Computed values

- YRu4P2 [P42/mnm], Fe substituting for Ru, 1 in 16: DFT-PBEsol density of states within about 0.4 eV of the Fermi level 0.772 states/eV per atom, spin polarisation near the Fermi level -1.25 %, net spin moment of the cell 1.508 μB, largest spin moment on one atom 1.270 μB
- ThFe2Ge2 (thorium iron germanide) [No. 139], neutral Fe-on-Ge antisite, 25-atom cell: DFT-r2SCAN density of states within about 0.4 eV of the Fermi level 0.839 states/eV per atom, spin polarisation near the Fermi level -40.64 %, net spin moment of the cell 23.6 μB, largest spin moment on one atom 2.367 μB
- Y2CuAs2 [P63/mmc], Lu substituting for Y, 1 in 12: AM05 density of states within about 0.4 eV of the Fermi level 0.315 states/eV per atom
- LaPt2ZnSi (lanthanum platinum zinc silicide) [No. 129]: DFT-r2SCAN density of states within about 0.4 eV of the Fermi level 0.646 states/eV per atom
- intermetallic Ti6MoCu [No. 139], neutral missing Mo atom, 32-atom cell: r2SCAN+SOC density of states within about 0.4 eV of the Fermi level 1.268 states/eV per atom
- intermetallic WMo15 [No. 65]: DFT-r2SCAN density of states within about 0.4 eV of the Fermi level 0.596 states/eV per atom
- Ga8N3P3Sb2 [No. 8]: HSE12s density of states within about 0.4 eV of the Fermi level 0.070 states/eV per atom
- Ba4Au2O [I4/mmm]: DFT-HSE06 density of states within about 0.4 eV of the Fermi level 0.611 states/eV per atom
- MnGaGe (manganese gallium germanide) [No. 129], Fe on the Mn site, 1 in 8: DFT-HSE06 density of states within about 0.4 eV of the Fermi level 0.269 states/eV per atom, spin polarisation near the Fermi level -15.35 %, net spin moment of the cell 27.02 μB, largest spin moment on one atom 3.837 μB
- Ti5TaSb2 (titanium tantalum antimonide) [No. 115], neutral missing Ti atom (site 2 of 2), 32-atom cell: DFT-r2SCAN density of states within about 0.4 eV of the Fermi level 1.197 states/eV per atom
- Pb6S5 (lead sulfide) [No. 12]: DFT-HSE06 density of states within about 0.4 eV of the Fermi level 0.130 states/eV per atom
- Fe6BGe2 [P-62m], Pb substituting for Ge, 1 in 6: DFT-r2SCAN density of states within about 0.4 eV of the Fermi level 0.471 states/eV per atom, spin polarisation near the Fermi level -60.07 %, net spin moment of the cell 41.73 μB, largest spin moment on one atom 2.597 μB
- TcSi (technetium silicide) [No. 198], neutral missing Si atom, 32-atom cell: OFR2 density of states within about 0.4 eV of the Fermi level 0.747 states/eV per atom
- Mo7Ag [P4/mmm], neutral Mo vacancy (site 1 of 3), 32-atom cell: r2SCAN+rVV10 density of states within about 0.4 eV of the Fermi level 0.782 states/eV per atom
- intermetallic AgIn6Au5Sn3 [No. 1], Bi on the In site (site 1 of 6), 1 in 12: DFT-HSE06 density of states within about 0.4 eV of the Fermi level 0.313 states/eV per atom
- Ca2AuCu3Ge4 (calcium gold copper germanide) [No. 115]: DFT-HSE06 density of states within about 0.4 eV of the Fermi level 0.314 states/eV per atom